First-principles data

With r2SCAN meta-GGA, we obtain for BaSrPF in P4/nmm a lowest optical phonon at the zone centre (negative if imaginary) of 31.23 cm⁻¹, a mean electronic relative permittivity of 5.410 and a long-wavelength refractive index (mean over directions) of 2.326.